First-principles data

[PBE+D3(BJ)] layered hexagonal AlN (P63/mmc), (10-10) surface, 5.7 Å film (remark: doubtful: it includes the strain energy of another functional's geometry): specific surface energy = 2.26 J/m2